Relaxed structures from a DFT study of the reaction H* + H* → H2(g) (recombinative desorption) at two bonded surface atoms (In-H and Sb-H) on otherwise clean InSb(110)

They can include metastable forms and reference structures, such as a clean host or a free molecule. Learned potentials proposed many of the starting structures, and made any amorphous part.

A slab (H14In30Sb30), relaxed in r2SCAN+rVV10 with the first 24 atoms held:
74
Lattice="13.8336 0 0 0 13.0424 0 0 0 25" pbc="T T F"
H 0 1.01 6
H 4.611 1.01 6
H 9.222 1.01 6
H 2.306 3.898 6.024
H 6.917 3.898 6.024
H 11.528 3.898 6.024
H 0 7.532 6
H 4.611 7.532 6
H 9.222 7.532 6
H 2.306 10.419 6.024
H 6.917 10.419 6.024
H 11.528 10.419 6.024
In 0 0 7.429
In 4.611 0 7.429
In 9.222 0 7.429
Sb 2.306 4.891 7.429
Sb 6.917 4.891 7.429
Sb 11.528 4.891 7.429
In 0 6.521 7.429
In 4.611 6.521 7.429
In 9.222 6.521 7.429
Sb 2.306 11.412 7.429
Sb 6.917 11.412 7.429
Sb 11.528 11.412 7.429
In 2.306 3.149 9.66
In 6.916 3.161 9.68
In 11.533 3.161 9.683
In 2.317 9.688 9.688
In 6.914 9.679 9.68
In 11.525 9.687 9.683
Sb 0.001 1.522 9.767
Sb 4.615 1.524 9.764
Sb 9.224 1.538 9.751
Sb 4.612 8.045 9.769
Sb 0.004 8.062 9.754
Sb 9.223 8.05 9.763
Sb 2.312 4.772 11.978
Sb 6.923 4.759 12.02
Sb 11.528 4.757 12.032
In 9.224 6.403 12.039
In 13.829 6.397 12.014
Sb 6.932 11.278 12.022
Sb 11.513 11.295 12.021
In 0.005 12.909 12.039
In 4.621 12.907 12.033
In 9.217 12.946 12.03
In 4.628 6.401 12.05
Sb 2.313 11.263 12.054
Sb 4.659 1.536 14.322
Sb 13.83 1.538 14.33
Sb 9.188 1.567 14.318
In 2.331 3.118 14.273
Sb 0 8.115 14.268
Sb 9.211 8.055 14.334
In 11.514 3.179 14.409
In 6.906 3.277 14.448
Sb 4.64 7.986 14.362
In 2.384 9.683 14.439
In 6.884 9.7 14.394
In 11.503 9.725 14.397
In 9.192 5.914 16.146
In 13.63 6.015 16.073
In 0.017 12.413 16.101
In 4.627 12.424 16.111
In 9.218 12.445 16.088
Sb 2.392 4.95 16.447
In 4.888 6.477 16.746
Sb 2.322 11.047 16.935
Sb 6.931 11.04 16.908
Sb 11.524 11.06 16.907
Sb 6.914 4.529 16.972
Sb 11.49 4.501 16.95
H 2.146 3.855 17.732
H 4.613 7.489 18.129
